{"formula": "CaAgI₃", "sg": "No. 164", "xc": "r²SCAN+rVV10", "formation energy from the elements [eV atom⁻¹]": -1.22}
{"formula": "URhPtGaSi", "sg": "P4/nmm", "xc": "r2SCAN meta-GGA", "formation energy from the elements [eV atom⁻¹]": -0.83}
{"formula": "copper iodide (CuI)", "sg": "No. 12", "xc": "vdW-DF-cx", "formation energy from the elements [eV atom⁻¹]": -0.04, "experiment": "CuI (F-43m): formation enthalpy = -67.8 kJ/mol (298.15 K)"}
{"formula": "HfTeSe₂", "sg": "No. 11", "xc": "r²SCAN+rVV10", "formation energy from the elements [eV atom⁻¹]": -1.05}
{"formula": "BaMn3O4", "sg": "C2/m", "xc": "r²SCAN+U", "formation energy from the elements [eV atom⁻¹]": -2.12}
{"formula": "K₄MoO₄", "sg": "No. 2", "xc": "r2SCAN meta-GGA", "formation energy from the elements [eV atom⁻¹]": -1.77}
{"formula": "Cs₃AgCoO₄", "sg": "No. 71", "xc": "r2SCAN meta-GGA", "formation energy from the elements [eV atom⁻¹]": -1.23}
{"formula": "Ba2PdTeO6", "sg": "Fm-3m", "xc": "r2SCAN meta-GGA", "formation energy from the elements [eV atom⁻¹]": -1.90}
{"formula": "K₄Cr₃F₁₂", "sg": "No. 123", "xc": "GGA-PBE", "formation energy from the elements [eV atom⁻¹]": -2.70}
{"formula": "DyAl3(BO3)4", "sg": "R32", "xc": "GGA-PBE", "formation energy from the elements [eV atom⁻¹]": -2.81}
{"formula": "Mn2ZnAs2", "sg": "Cm", "xc": "r²SCAN+rVV10", "formation energy from the elements [eV atom⁻¹]": -0.33}
{"formula": "RbZnP", "sg": "No. 194", "xc": "HSE06 hybrid DFT", "formation energy from the elements [eV atom⁻¹]": -0.48}
{"formula": "BSF", "sg": "Cm", "xc": "rev-vdW-DF2", "formation energy from the elements [eV atom⁻¹]": -1.46}
{"formula": "Rb₂CrCl₅", "sg": "No. 107", "xc": "r²SCAN+rVV10", "formation energy from the elements [eV atom⁻¹]": -1.93}
{"formula": "TiNiBC", "sg": "No. 129", "xc": "r2SCAN meta-GGA", "formation energy from the elements [eV atom⁻¹]": -0.54}
{"formula": "CoMnO₃(OH)", "sg": "No. 11", "xc": "r2SCAN meta-GGA", "formation energy from the elements [eV atom⁻¹]": -1.54}